First-principles data

ωB97M-V//ωB97X-D3(BJ) predicts that the dissociation of gaseous ZnI₂⁺ into ZnI and I⁺ (remark: not checked against measurements) has a dissociation energy (T = 0 K) of 3.81 eV.
r²SCAN-D4//ωB97X-D3(BJ) predicts that the reactant complex of the gas-phase oxidative addition Rh(acac)(cod) + HI → RhH(acac)(cod)I (singlet; acac: acetylacetonate, cod: 1,5-cyclooctadiene) (remark: not checked against measurements) has a relative enthalpy at 298 K (vs. separated reactants) of -55.0 kJ/mol.
RPBE gives Cl substituting for Sc at the Σ3 (112)[1-10] symmetric tilt grain boundary in L12 Al3Sc (with 0.61 solute atoms per square nanometre) (remark: not checked against measurements) a ΔE_seg, most stable site, referenced to the like site in bulk Al₃Sc (negative for binding) of -1.53 eV.
DFT (PBEsol) gives the twin boundary on (437̄3) in hcp Ru (remark: the same calculation in r2SCAN missed its lab check; a lower structure may exist; may depend on the cell's size) an interfacial energy of the grain boundary of 2.139 J m⁻².